DFT results

| Compound | Symmetry | System | Theory | Remark | Result |
|---|---|---|---|---|---|
| amorphous In-Ga-Zn oxide (In:Ga:Zn = 3:1:2) | - | O atom (of those within 4 Å) whose 1s level changes most at an O vacancy holding two H (charge 0) | HSE06 ΔSCF on r²SCAN geometries | not checked against measurements; a learned potential made the glass; some sites include a lasting rearrangement of the glass | core-level O 1s binding-energy shift (relative to its element's mean in the defect-free film, mean over 5 sites) -0.33 eV; core-level O 1s binding-energy shift (relative to its element's mean in the defect-free film, lowest of 5 sites) -0.66 eV; core-level O 1s binding-energy shift (relative to its element's mean in the defect-free film, highest of 5 sites) 0.18 eV; scatter (1σ) of the core-level O 1s binding-energy shift (over 5 sites) 0.34 eV |
| amorphous 10:1:1 indium-gallium-zinc oxide | - | O atom (neighbours In at 2.07 Å (which has 5 O), In at 2.12 Å (5 O), In at 2.16 Å (5 O); 2.6 Å from the defect) at an O vacancy (charge +2; the missing O was bonded to 3 In and 1 Zn; nearest metals Zn at 2.3 Å, In at 2.3 Å, In at 2.4 Å, In at 2.7 Å and Zn at 3.1 Å) | r²SCAN ΔSCF | not checked against measurements; a learned potential made the glass; without the cell's charged background, about 0.2 eV higher per unit of positive charge | core-level O 1s binding-energy shift (relative to its element's mean in the defect-free film) 0.37 eV |
| amorphous InGaZnO4 of low density (4.75 g/cm³) | - | O atom (neighbours Ga at 1.81 Å (which has 4 O), Zn at 1.92 Å (4 O), In at 2.12 Å (5 O); 3.58 Å from the defect) at an O vacancy holding one H (charge -1; as H on metal; the missing O was bonded to 2 In and 1 Ga; nearest metals Ga at 1.8 Å, In at 2.2 Å, Zn at 2.7 Å, Ga at 3.0 Å and In at 3.2 Å) | r²SCAN ΔSCF | not checked against measurements; a learned potential made the glass; it may ionize in a larger cell; metals trap two of the electrons, and in HSE06 such forms are almost never as stable as charge +1; without the cell's charged background, about 0.2 eV higher per unit of positive charge | core-level O 1s binding-energy shift (relative to its element's mean in the defect-free film) -0.32 eV |
| hydroxylated monoclinic HfO2(-111), with 2.3 terminal OH and 2.3 bridging OH per nm² | - | O atom (bonded to C and Si, and to Hf of the surface) of intact adsorbed SiMe3(OEt), coverage 0.76 per nm² | r²SCAN ΔSCF on r²SCAN+rVV10 geometries | not checked against measurements | core-level O 1s binding-energy shift (relative to O bonded to C and Si in gaseous SiMe3(OEt)) 0.42 eV; initial-state part of the O 1s shift (relative to O bonded to C and Si in gaseous SiMe3(OEt)) 1.89 eV; final-state (screening) part of the O 1s shift (relative to O bonded to C and Si in gaseous SiMe3(OEt)) -1.47 eV |
| amorphous 1:3:2 indium-gallium-zinc oxide | - | O atom (neighbours Ga at 1.88 Å (which has 4 O), Ga at 1.90 Å (4 O), Ga at 1.99 Å (5 O); 3.3 Å from the defect) at an O vacancy (charge +2; the missing O was bonded to 1 In, 1 Ga and 1 Zn; nearest metals Zn at 2.4 Å, In at 2.5 Å, Ga at 2.8 Å, Zn at 3.1 Å and Zn at 3.3 Å) | HSE06 ΔSCF on r²SCAN geometries | not checked against measurements; a learned potential made the glass; without the cell's charged background, about 0.2 eV higher per unit of positive charge | core-level O 1s binding-energy shift (relative to its element's mean in the defect-free film) 0.45 eV |
| bare α-Al2O3(0001) | - | O atom (in C4H10AlO; bonded to C and Al, and to Al of the surface) of reacted AlMe2(OiPr) (split into C4H10AlO (on Al and O) and CH3 (on Al)), coverage 0.73 per nm² | HSE06 ΔSCF on r²SCAN+rVV10 geometries | not checked against measurements; other products may be lower | core-level O 1s binding-energy shift (relative to O bonded to C and Al in gaseous AlMe2(OiPr)) 0.77 eV |
| 4H-silicon carbide | P6_3mc, #186 | F–O defect pair (F_i–O_i), 4H polytype, charge +1, on the C site with 4 Si at 1.88 to 1.90 Å, atom: O with 1 C at 1.40 Å and 2 Si at 1.74 to 1.86 Å, part of the defect | HSE06 ΔSCF on r²SCAN geometries | such values missed their lab check | core-level O 1s binding-energy shift (relative to O on C's site at charge +2) 0.03 eV |
| α-quartz SiO2 | P3221 | Zr on Si's site next to interstitial Na, charge +1, atom: O with 1 Si at 1.62 Å, 1 Zr at 1.98 Å and 1 Na at 2.37 Å, 2.0 Å from the defect | HSE06 ΔSCF on r²SCAN geometries | such values missed their lab check | core-level O 1s binding-energy shift (relative to the perfect crystal) 0.19 eV |
| amorphous 1:1:2 indium-gallium-zinc oxide | - | O atom (neighbours Ga at 1.84 Å (which has 4 O), Ga at 1.89 Å (5 O), Zn at 1.92 Å (5 O)), quenched sample no. 2, free of defects | r²SCAN ΔSCF | not checked against measurements; a learned potential made the glass | core-level O 1s binding-energy shift (relative to its element's mean in the defect-free film) 0.06 eV |
| amorphous HfO2 on amorphous In3GaZn2O8 | - | O atom (bonded to 1 H at 0.96 Å, 1 Zn at 2.14 Å and 2 Hf at 2.15 to 2.76 Å; bonded to the added H; 1.0 Å into the amorphous HfO2 from the interface) at interstitial H (charge +1; 0.2 Å into the amorphous HfO2 from the interface) in a stack | PBEsol ΔSCF on HSE06 geometries | atoms' shifts narrowly missed their lab check; one small model of the interface; includes this model's interface dipole | core-level O 1s binding-energy shift (relative to the mean line inside the amorphous In3GaZn2O8 without the defect) 1.55 eV; initial-state part of the O 1s shift (relative to the mean line inside the amorphous In3GaZn2O8 without the defect) 0.78 eV; final-state (screening) part of the O 1s shift (relative to the mean line inside the amorphous In3GaZn2O8 without the defect) 0.77 eV |
| Ga2O3 with an amorphous structure | - | O atom (neighbours Ga at 1.84 Å (which has 4 O), Ga at 1.90 Å (5 O), Ga at 1.91 Å (3 O); 3.06 Å from the defect) at an O vacancy (charge 0; the missing O was bonded to 3 Ga; nearest metals Ga at 1.5 Å, Ga at 1.7 Å, Ga at 2.2 Å, Ga at 3.3 Å and Ga at 3.5 Å) | LAK ΔSCF on r²SCAN geometries | not checked against measurements; a learned potential made the glass | core-level O 1s binding-energy shift (relative to its element's mean in the defect-free film) 0.01 eV |
| Al2O3/GaN(0001) | - | O atom (bonded to 1 H at 0.97 Å and 2 Al at 1.85 to 2.05 Å; bonded to the added H; 3.9 Å into the amorphous Al2O3 from the interface at the N face (000-1) of GaN) at interstitial H (charge +1; 3.5 Å into the amorphous Al2O3 from the interface at the N face (000-1) of GaN) in a stack | r²SCAN ΔSCF on HSE06 geometries | atoms' shifts narrowly missed their lab check; one small model of the interface; the glass has partly ordered; includes a wider rearrangement of the stack | core-level O 1s binding-energy shift (relative to the same atom without the defect) 1.74 eV |
| clean (100) surface of TiN | - | O atom (bonded to C; 5.3 Å above the adsorbate-free surface's top heavy atom) of intact adsorbed Mo(CO)6, surface concentration Γ = 0.86 nm⁻² | PBEsol ΔSCF on r²SCAN+rVV10 geometries | not checked against measurements; a charge-transfer final state, so the main line may lie higher | core-level O 1s binding-energy shift (relative to O bonded to C in gaseous hexacarbonylmolybdenum, after adding the adsorbate-free surface's work function) -3.30 eV |
| amorphous In-Ga-O with In:Ga = 1:2 | - | O atom (of a hydroxyl; neighbours Ga at 1.95 Å (which has 5 O), In at 2.29 Å (5 O); H at 0.972 Å; 0.97 Å from the defect) at interstitial H (charge -1; as a hydroxyl; nearest metals Ga at 2.4 Å, In at 2.5 Å, In at 2.8 Å, Ga at 2.9 Å and Ga at 3.0 Å) | LAK ΔSCF on r²SCAN geometries | a learned potential made the glass; it may ionize in a larger cell; metals trap two of the electrons, and in HSE06 such forms are almost never as stable as charge +1; without the cell's charged background, about 0.2 eV higher per unit of positive charge | core-level O 1s binding-energy shift (relative to its element's mean in the defect-free film) 1.28 eV |
| half-monolayer (2×1) phase of O in triply coordinated sites on Mo(110) | - | O atom (bonded to C; O-C 1.13 Å) of intact adsorbed Mo(CO)6, surface concentration Γ = 0.89 nm⁻² | RPBE ΔSCF on r²SCAN+rVV10 geometries | not checked against measurements; at best metastable, as a reacted form is lower | core-level O 1s binding-energy shift (relative to O bonded to C in gaseous hexacarbonylmolybdenum, after adding the adsorbate-free surface's work function) -1.66 eV |
| bixbyite indium oxide | - | vanadium substitutional on In, charge +2, on the In site with 6 O at 2.13 to 2.23 Å, atom: O with 1 V at 1.80 Å and 3 In at 2.36 to 2.38 Å, 1.8 Å from the defect | HSE06 ΔSCF on r²SCAN geometries | such values missed their lab check | core-level O 1s binding-energy shift (relative to the perfect crystal) 1.18 eV |